Calculated properties

Formula & Space group & Theory & Calculated VBM–CBM gap [eV] \\
\hline
ScTi2Co3 & P4/mmm, No. 123 & HSE06 & 0.00 \\
ScNi2Al & P63/mmc, No. 194 & HSEsol & 0.00 \\